Calculated properties

Within r²SCAN, cubic Sn<sub>3</sub>SiC<sub>4</sub> [P-43m, No. 215] is found to have a formation energy of 0.50 eV per atom. Within GGA-PBE, Br substituting for S (site 5 of 5) in Cd3Be2S5 [Cm] (1 in 15) is found to have a lattice constant a of 6.683 Å, a lattice constant b of 3.859 Å, a lattice constant c of 16.89 Å, a mean distance from the doped site to its 4 nearest neighbours of 2.829 Å and a change in volume per atom of 2.087 %. The (010) surface of Na2MnCl4 [Pbam] (17.6 Å film) was studied in r²SCAN, where its net magnetic moment equals 0.71 μB per atom. A neutral Ba vacancy in BaAl4 [I4/mmm] (under +1.5% of biaxial strain in the (001) plane, 25-atom cell) was studied in SCAN, where its density of states within about 0.4 eV of the Fermi level equals 0.288 states/eV per atom.